[PBEsol ΔSCF on r2SCAN+rVV10 geometries] bare, unpassivated (0001) surface of the α polymorph of Al2O3, Cl atom (bonded to Al of the surface) of reacted SiH3Cl (split into SiH3 (on O) and Cl (on Al)), adsorbate coverage of 0.73 per nm² (remark: its lab check passed, but had no case like this; other products may be lower): Cl 2p3/2 BE (vs. E_vac of the adsorbate-free surface, one-point calibration to experiment) = 202.97 eV